Simulation summary

Crystal	Method	Remark	Thermodynamic threshold (T = 0 K) [eV]
gas-phase dissociative ionization e⁻ + ZrF(NMe2) → Zr(NMe2)⁺ (rearranged) + F + 2 e⁻	r2SCAN-D4//ωB97X-D3(BJ)	not checked against measurements; a ground state's spin is unsure	12.41
gas-phase dissociative electron attachment e⁻ + ZrCl4(NHMe2) → ZrCl3(NHMe2) + Cl⁻	ωB97M-V//ωB97X-D3(BJ)	not checked against measurements	1.10